Within r2SCAN+rVV10, a gain peak (mostly the Si-H stretch of SiH bonded to Ge) in the infrared difference spectrum (after less before, reacting groups only, field normal to the surface, 20 cm-1 line width) of the step SiH3* → SiH* + H2(g) (at two bonded surface atoms (Ge-SiH3 and Ge-H)) on otherwise H-passivated (110) surface of Si (1.3 nm² per periodic cell) (remark: not checked against measurements; this method's intensities are noisy on Si and Ge, and weak ones by twofold or more; the product may have lower forms) is found to have a ΔIIR gained per cell (equal-height single line) of 7.4 km/mol.